| crystal | space group | theory | net magnetic moment μ [μB/atom] |
|---|---|---|---|
| LiMgCuGe | F-43m | GGA-PBE | 0.0 |